Compound & Symmetry & Case & Method & Remark & Isotropic ¹¹B hyperfine coupling constant [MHz] & ¹¹B anisotropic hyperfine constant b (A∥ = a + 2b) [MHz] \\
\hline
boron nitride & F-43m, No. 216 & Cu atom occupying a B lattice site, charge 0, spin 1, about C2v symmetry, nucleus: B with 4 N at 1.54 to 1.57 Å, 2.59 Å from the atom with the most spin, mean of 2 alike & r2SCAN on HSE06 geometries & in a test radical the isotropic part was over 25% off the all-electron value & -5.41 & 1.08 \\